PbReF₆ (R3̄) by PBEsol => average volume per atom 18 Å³ per atom
CsLaIn2Br6 (R3) by PBEsol => average volume per atom 41 Å³ per atom
TiPdS₂ (P6̄m2) by r²SCAN => average volume per atom 18 Å³ per atom
Ni₅GaAs (P4/mmm) by BEEF-vdW => average volume per atom 13 Å³ per atom